Sn in Cmmm was studied in PBEsol, where its volumetric mass density equals 7.070 g/cm^3, its mean nearest-neighbour distance equals 3.018 Å, its cell length a equals 4.158 Å, its lattice parameter b equals 4.445 Å, its cell length c equals 3.018 Å and its Sn-site bond length averaged over the 6 nearest neighbours equals 3.035 Å. As measured, Sn (white tin (tetragonal), I41/amd) has a density of 7.31 g/cm³.
Mg4SnSiO8 in P2/m was studied in PBE, where its d_min(Mg–first shell) equals 1.983 Å and its longest Mg bond length in the first coordination shell equals 2.190 Å.
zinc-blende ZnS in F-43m was studied in PBEsol, where its ν (Hill average) equals 0.307, its polycrystalline longitudinal sound velocity equals 5.464 km/s, its transverse wave speed cT in a polycrystalline solid equals 2.883 km/s and its ΘD (elastic) equals 358.1 K. In experiments on it, the Poisson's ratio is 0.29 (sphalerite, CVD material), the longitudinal speed of sound is 5.38 km/s (sphalerite, isotropic polycrystal average), the transverse speed of sound is 2.56 km/s (sphalerite, mean value for mineral) and the Debye temperature is 341 K (sphalerite, 0 K).
Within r2SCAN, CdGePCl in P3m1 (remark: doubtful: it includes the strain energy of another functional's geometry) is found to have a heat of formation of 0.05 eV atom⁻¹.
TiSnS4 in P-3m1 was studied in r2SCAN+rVV10, where its volume equals 21.3 Å3/atom.
Within PET-OMAD-S (machine-learned potential), HfFeSe in F-43m (uniaxial [111] strain of +1.2%) is found to have a volume of 15.9 Å3/atom.
Within LDA, Hf3Ta2S6Se4 in P3m1 (under biaxial strain of +1.2% in the (0001) plane) is found to have a calculated energy band gap of 0.00 eV.
Within revPBE, Ti3AlB in Pm-3m (uniaxial [110] strain of -3.6%) is found to have a N(E) within ~0.2 eV of EF of 0.607 states/eV per atom.
Within PBEsol, TiPt2S3Se3 in P3m1 is found to have a calculated energy band gap of 0.00 eV.
Within r2SCAN, SrMnGaF7 in C2 is found to have a net magnetization of 0.00 Bohr magnetons per atom.
ZrSnS2Se2 in P3m1 (uniaxial [1-100] strain of -1%) was studied in LDA, where its volume equals 22.6 Å3/atom.
SiCO4 in P21 was studied in SevenNet-0 (machine-learned potential), where its lowest Γ-point phonon frequency excluding acoustic modes (imaginary reported as negative) equals 48.82 1/cm.